Calculated properties

Within LAK + Boltzmann transport with a constant mean free path, Ca3Ga5 (Cmcm) (r2SCAN structure, axes a < b < c) (remark: not checked against measurements) is found to have a three-axis average of the transverse orbital MR at a field-mean free path product of 100 T nm of 1.9 %, a three-axis average of the transverse orbital MR at a field-mean free path product of 1000 T nm of 56 %, an orbital Δρ∥/ρ0 averaged over three axes at Bℓ = 100 T·nm of 0.68 % and an orbital Δρ∥/ρ0 averaged over three axes at Bℓ = 1000 T·nm of 12 %.
Within PBEsol, (La, Ga) co-substituted perovskite SrTiO3 (2 La on Sr sites and 2 Ga on Ti sites per 8 formula units) (one quasi-random cell, stress-free, space group Cm, pseudocubic axes a ≤ b ≤ c) (remark: the same calculation in r2SCAN+rVV10 missed its lab check; functionals disagree on whether it's polar; the cell is polar, so this may be a frozen ferroelectric's response; omits the quantum motion that keeps real SrTiO3 non-polar) is found to have a soft-mode frequency along the a axis of 59 1/cm, a frequency of the soft mode polarized along b of 27 1/cm, a polar soft-mode frequency ωSM along c of 27 1/cm, an a-axis soft-mode contribution normalized to the a-axis ionic dielectric constant of 0.82, a fractional soft-mode contribution to ε_ion along b of 0.18 and a c-axis soft-mode contribution normalized to the c-axis ionic dielectric constant of 0.18.
the Cu vacancy on Al-terminated C2/m CuAl(110) (ideal cut, lowest-energy termination, cell with β = 125°) was studied in r2SCAN (remark: not checked against measurements; its lowest form is Al vacancy plus Al on Cu's site; a lower path may exist; a lower form of the defect may exist; may depend on the cell's size; this ideal face wouldn't be stable in equilibrium; the path runs obliquely to this direction), where its ν0 along [1-10] from the Vineyard formula equals 110 THz and its TS imaginary frequency, magnitude, [1-10] direction equals 1.0 THz.
The hydrogen–phosphorus complex (H(i)–P(Si)) in sinoite (disilicon dinitride oxide) (charge 0, atom: N with 1 P at 1.69 Å and 2 Si at 1.73 to 1.76 Å, 1.7 Å from the defect) was studied in r2SCAN, where its QTAIM atomic charge of N in the ground state equals -2.22 e and its Δq_Bader(N) relative to the pristine bulk equals 0.09 e.
The reaction HfCp(OMe)3 → C8H13HfO3* + H* (by C-H scission, with the H going to the surface's N; HfCp(OMe)3 = (cyclopentadienyl)trimethoxohafnium) on clean TiN(100) (1.16 nm² cell, gas at 10 Pa) was studied in transition-state theory on rev-vdW-DF2//r2SCAN+rVV10 (remark: this method missed its lab check on sticking probabilities; crowded by its periodic images; the product can fall back, so it assumes a further step that takes 1 s), where its log10 of net reaction events per site per second at 150 °C, disregarding competing reactions equals -13.8, its log10 of net reaction events per site per second at 250 °C, disregarding competing reactions equals -11.3, its log10 of net reaction events per site per second at 350 °C, disregarding competing reactions equals -9.7 and its log10 of net reaction events per site per second at 450 °C, disregarding competing reactions equals -8.6.
Within rev-vdW-DF2, SiBr2* on Si-terminated NbSi2(10-12) is found to have a ΔE_ZPE upon adsorption of 0.03 eV, a net atoms-in-molecules (AIM) charge of the adsorbate of -0.34 e, an adsorption-induced work function shift Δφ for a surface area of 1.53 nm² per adsorbate of -0.03 eV and an ω_max of the adsorbate (harmonic) of 444 1/cm.
Within PBE0-D3(BJ)//ωB97X-D3(BJ), the gas-phase dissociative electron attachment e⁻ + InMe(tBu) → In(tBu)⁻ + CH3 (remark: not checked against measurements) is found to have a 0 K thermochemical threshold energy of 0.81 eV.
isolated Zr atom on a suspended pristine 1T-SnS2 monolayer (where it lands) was studied in r2SCAN+rVV10, where its QB(Zr) equals 1.84 e, its nearest-neighbour Zr–S distance equals 2.39 Å and its nearest-neighbour Zr–Sn distance equals 2.79 Å.
Within transition-state theory on optB88-vdW//r2SCAN+rVV10, the reaction [C2H3O2]* + MoCl5 → Cl* + [C2H3O2]MoCl4* at a full inhibitor layer of acetic acid (bound by AcOH + OH* → C2H3O2* + H2O; 3.8 per nm²), less one molecule per cell, on disordered RuO2 layer on Ru(0001), with 3.8 OH per nm² (a model of ruthenium's native oxide) (1.57 nm² cell, gas at 10 Pa) (remark: not checked against measurements; its electronic state is in doubt; one patch of a glass that a learned potential made; other bonds change too; the product can fall back, so it assumes a further step that takes 1 s; the reference layer relaxed to a lower form; with estimated vibrations) is found to have a log10 of net reaction events per site per second at 250 °C, disregarding competing reactions of 4.1, a log10 of net reaction events per site per second at 400 °C, disregarding competing reactions of 1.4 and a log10 of net reaction events per site per second at 550 °C, disregarding competing reactions of -1.5.
H⁺ release by C2H4N3⁺ in water to form its conjugate base C2H3N3 (ligand, in any protonation state: 1,2,3-triazole) was studied in PBE0-D3(BJ)/SMD//B3LYP-D4 with no outer waters and a literature proton hydration energy (remark: the same calculation in ωB97M-V/SMD missed its lab check; the method's mean absolute error on like measurements is 3.8 log units), where its acid ionization constant (pK_a) at 25 °C equals 0.1.
Within a mean-field microkinetic model on rev-vdW-DF2 (worse than guessing on published processes), thermal ALD of Ir on Ir(111) from IrCl(CO)3, then NH3, then H2 (doses: 10 Pa for 2 s then 100 Pa for 10 s then 100 Pa for 10 s, with 5 s purges) (remark: this model missed its lab check; the model has no sink for the precursor's carbon, so any that stays limits growth; self-limited growth) is found to have a net Ir loading per cycle at T = 100 °C of 0.55 atoms/nm² and a net Ir loading per cycle at T = 200 °C of 10 atoms/nm².
An H atom (of a hydroxyl; nearest O at 1.007 and 1.57 Å; its O has Zn at 1.91 Å (which has 4 O), Zn at 1.97 Å (4 O), Zn at 2.12 Å (5 O)) at interstitial H (charge -1; as a hydroxyl; nearest metals Zn at 2.5 Å, Zn at 2.6 Å, Zn at 2.6 Å, In at 2.9 Å and In at 2.9 Å) in amorphous In-Ga-Zn oxide (In:Ga:Zn = 5:1:3) was studied in LAK on r2SCAN geometries (remark: such values missed their lab check, which had only other elements; a learned potential made the glass; metals trap two of the electrons, and in HSE06 such forms are almost never as stable as charge +1; includes a lasting rearrangement of the glass), where its ²H QCC (C_Q) equals 0.171 MHz and its electric-field-gradient (EFG) asymmetry η equals 0.02.
a free pair of neutral aluminum and strontium atoms (lowest electronic state found, head-on collision, by centre-of-mass energy) was studied in scalar-relativistic MP2 (remark: not checked against measurements), where its minimum internuclear distance at a collision energy of 1 eV equals 2.427 Å, its minimum internuclear distance at a collision energy of 3 eV equals 2.121 Å, its minimum internuclear distance at a collision energy of 10 eV equals 1.709 Å, its minimum internuclear distance at a collision energy of 30 eV equals 1.361 Å, its minimum internuclear distance at a collision energy of 100 eV equals 1.024 Å and its minimum internuclear distance at a collision energy of 300 eV equals 0.734 Å.
Within ωB97M-V//ωB97X-D3(BJ), the dissociative (e,2e) reaction of gas-phase CHFI leading to neutral CHI and the F⁺ ion (remark: not checked against measurements; a ground state's spin is unsure) is found to have a 0 K thermochemical threshold energy of 22.28 eV.
CH3CH(CH2)CH3 adsorbed on Al-terminated θ-CuAl2(001) (1.46 nm² cell) was studied in optB88-vdW//rev-vdW-DF2 (remark: not checked against measurements; the surface itself rearranges; at best metastable in rev-vdW-DF2; may be far too high, as forms that rebuild the surface were set aside), where its adlayer formation energy per adsorbate at 6.2/nm², with gaseous CH4 and H2 as reference states equals 2.70 eV.
a free pair of neutral silicon and cadmium atoms (lowest electronic state found, head-on collision, by centre-of-mass energy) was studied in scalar-relativistic CCSD(T) (remark: not checked against measurements), where its minimum internuclear distance at a collision energy of 1000 eV equals 0.539 Å and its minimum internuclear distance at a collision energy of 3000 eV equals 0.3667 Å.
Within PBEsol on HSE06 geometries, a substitutional iron impurity in diamond cubic elemental silicon (charge +1, spin 3/2, about Cs symmetry) (remark: not fully relaxed; another electronic state than HSE06's; may be spin-contaminated; not a gapped ground state in this method; sensitive to the k-mesh) is found to have a summed spin population Σρ(Fe) of 2.75 electrons and a summed spin population Σρ(Si) of 0.25 electrons.
Within PBE0-D3(BJ)//ωB97X-D3(BJ), the gas-phase dissociation Si(CH2tBu)F3 → Si(CH2tBu)F2 + F (remark: not checked against measurements) is found to have a bond dissociation energy at 0 K of 6.74 eV.
Within ωB97M-V//ωB97X-D3(BJ), the gas-phase dissociation As(vinyl)3⁺ → As(vinyl)2 + C2H3⁺ (remark: not checked against measurements) is found to have an energy change on dissociation at 0 K of 3.45 eV.
Within r2SCAN+rVV10, scandium-doped wurtzite GaN (50% of cation sites) ((0001) film at +3% biaxial strain, one quasi-random Ga24Sc24N48 cell) (remark: not checked against measurements) is found to have a longitudinal acoustic velocity along c (open circuit) of 6.79 km s⁻¹.
Within B3LYP-D4/C-PCM with no outer waters, [Ru(C2H8N2)(OH)(H2O)3]²⁺ dissolved in water (octahedral, doublet, ligand bound by 2 amine N; ligand, in any protonation state: ethylenediamine) is found to have a largest harmonic vibrational wave number ν̃ of 3808 1/cm.
the gas-phase dissociative electron attachment e⁻ + GeH(NMe2) → GeH⁻ + NMe2 was studied in CCSD(T)//ωB97X-D3(BJ) (remark: not checked against measurements), where its 0 K thermochemical threshold energy equals 2.25 eV.
A Ti atom (bonded to 4 N at 2.07 to 2.13 Å and 1 O at 2.19 Å; bonded to the added N; in the electrode's outer plane that the polarization points away from) at N on O's site (1.4 Å outside the electrode's outer plane that the polarization points away from) in a stack of orthorhombic Hf0.5Zr0.5O2 capacitor with TiN(111) electrodes was studied in r2SCAN ΔSCF (remark: atoms' shifts narrowly missed their lab check; one small model of the interface; the stack's own moments are left out), where its EB(Ti 2p3/2) relative to EF, calibrated to one measured peak equals 454.94 eV and its shift in the titanium 2p binding energy from its average in the interior of the electrode in the structure without the defect equals -0.17 eV.
Interstitial H (charge +1; 4.7 Å into the amorphous SiO2 from the interface; nearest its centre are H at 0.0 Å, O at 1.0 Å and O at 1.4 Å) in a stack of SiO2 on Si(001) under 1.5% biaxial tension was studied in PBEsol on HSE06 geometries (remark: atoms' shifts narrowly missed their lab check; one small model of the interface), where its initial-state Si 2p BE with the defect minus that without it, for one atom 2.5 Å from the defect center equals 1.13 eV, its initial-state O 1s BE with the defect minus that without it, for one atom 2.7 Å from the defect center equals 1.12 eV, its initial-state O 1s BE with the defect minus that without it, for one atom 2.8 Å from the defect center equals 0.96 eV, its initial-state O 1s BE with the defect minus that without it, for one atom 2.9 Å from the defect center equals 0.83 eV, its initial-state Si 2p BE with the defect minus that without it, for one atom 3.2 Å from the defect center equals 0.86 eV and its initial-state O 1s BE with the defect minus that without it, for one atom 3.2 Å from the defect center equals 1.06 eV.
The band of the bend of GeH bonded to two Ge and Si (2 modes per cell) at the reacting site before the step Si-H* + Hf(NMe2)4 → Si-Hf(NMe2)3* + HNMe2 on Si0.5Ge0.5(100)-(2×1), with one H on each dimer atom (1.2 nm² cell) was studied in PBEsol (remark: one random arrangement of the alloy), where its intensity-weighted band centre (harmonic) equals 530 1/cm.
Within PBEsol, the band of the Hf-Cl stretch of Cl bonded to Hf (mixed with the skeletal bend at Hf bonded to three Cl and three O; skeletal bend at Hf bonded to Cl and six O; one mode per cell) at the reacting site after the step O-H* + HfCl4 → O-HfCl3* + HCl on hydroxylated monoclinic HfO2(-111) with terminal and bridging OH densities of 2.3 and 2.3 nm⁻² respectively (1.3 nm² cell) (remark: not checked against measurements; the product may have lower forms; less sure, as it couples to atoms that were held) is found to have an absolute IR intensity A per cell (E-field perpendicular to the surface) of 7.9 km/mol.
Within ωB97M-V//r2SCAN+rVV10, the reaction H(g) + CH3* → CH2* + H2(g) (abstraction by a radical) at a surface C atom at a step's edge on stepped 4H-SiC(0001) surface with bilayer steps, H-terminated except at the reaction site (a neighbouring C bears H, 2.62 nm² cell) (remark: not checked against measurements) is found to have an E_ads before reaction (negative = bound) of 0.06 eV, a reaction energy after desorption of the gaseous product, relative to the separated reactants of -0.35 eV, a reaction energy to the adsorbed product state, referenced to the separated reactants, before desorption of -0.38 eV and a desorption energy of the gas-phase product of 0.04 eV.
An O atom (bonded to 3 In and 1 Zn at 2.05 to 2.28 Å) in amorphous indium zinc oxide with an atomic In:Zn ratio of 5:1 (defect-free, quenched sample 2) was studied in r2SCAN (remark: such values missed their lab check; a learned potential made the glass), where its oxygen-17 quadrupolar coupling C_Q equals 3.16 MHz and its electric-field-gradient (EFG) asymmetry η equals 0.69.
Within ωB97M-V/SMD//B3LYP-D4, the aqueous reaction HF + H14F2Si10 (SMILES F[Si]1(F)[SiH]2[SiH2][SiH]3[SiH2][SiH]([SiH2]2)[SiH2][SiH]1[SiH2]3) → H15F3Si10 (SMILES F[Si](F)(F)[SiH]1[SiH2][SiH]2[SiH2][SiH2][SiH2][SiH]([SiH2]2)[SiH2]1) (undissociated molecules at 1 mol/L in pure water, no explicit solvent) (remark: checked against only a few measurements; the continuum hydrates HF too weakly) is found to have a G(products) − G(reactants) at 25 °C of -110.4 kJ/mol and a reaction electronic energy of -141.5 kJ/mol.
O on N's site next to a vacancy of Ga in wurtzite GaN (P63mc) (charge +1, spin 3/2, about Cs symmetry, nucleus: Ga with 4 N at 1.93 to 1.95 Å, 1.93 Å from the atom with the most spin) was studied in DD-PBE0 on HSE06 geometries (remark: a state with opposed spins is lower; the ground state is unsure), where its ⁶⁹Ga quadrupolar coupling constant CQ equals 11.8 MHz and its integrated spin magnetization in the atom's Voronoi volume equals -0.004 electrons.
the aqueous half-reaction [Cu(NO3)2(H2O)4] + e⁻ ⇌ [Cu(NO3)2(H2O)2]⁻ + 2 H2O (ligand, in any protonation state: nitrate) was studied in LC-ωPBE-D3(BJ)/SMD//B3LYP-D4 with no outer waters and a literature proton hydration energy (remark: the same calculation in ωB97M-V/SMD missed its lab check; the method's mean absolute error on like measurements is 0.44 V), where its standard-state reduction potential referenced to SHE equals 0.68 V.
Within transition-state theory with Eckart tunneling on ωB97M-V//ωB97X-D3(BJ), the gas-phase reaction RuO4 + Si(NH2)4 → RuO3(NHSi(NH2)3)(OH) (second reactant: a molecular model of an amino group; surface modeled: silicon nitride) (remark: not checked against measurements; spin-contaminated; part of the path wasn't followed, so the barrier may be higher) is found to have a base-10 logarithm of the limiting high-pressure rate constant k∞ in cm³ molecule⁻¹ s⁻¹ at 100 °C of -31.5, a base-10 logarithm of the limiting high-pressure rate constant k∞ in cm³ molecule⁻¹ s⁻¹ at 200 °C of -27.8, a base-10 logarithm of the limiting high-pressure rate constant k∞ in cm³ molecule⁻¹ s⁻¹ at 300 °C of -25.3 and a base-10 logarithm of the limiting high-pressure rate constant k∞ in cm³ molecule⁻¹ s⁻¹ at 400 °C of -23.5.